Computed values

Calculations on Cs4AuI3 (P4/mmm) with r²SCAN+rVV10 yield a ρ of 5.16 g/cm³, an energy above the convex hull of competing phases of 14 meV atom⁻¹ and an E_coh per atom of 2.81 eV/atom.

With r2SCAN, we obtain for triclinic Gd16Ga8O35 (P1) a shear modulus μ of 54 GPa and a Young's modulus of 141 GPa.